Calculated properties

TaWGeSi3 (P4mm), +1.6% biaxial strain in the (100) plane by GGA-PBEsol → volume 14.5 Å³ per atom
HfTiMo2Si4 (Pm) by r²SCAN → volume 14.9 Å³ per atom
La6Sb3Se2S (C2/m) by HSE → volume 31.2 Å³ per atom
Sn6STe5 (P-3m1), biaxial ε∥ = -3%, (10-10) plane by r2SCAN+SOC → volume 29.9 Å³ per atom